DFT results

Crystal; Symmetry; Method; Bulk modulus B0 [GPa]
Na9AsTe3; Pm-3m; PET-OMat-S (machine-learned potential); 19
Zn3Rh2Y; P6/mmm; PET-OMAD-S (machine-learned potential); 131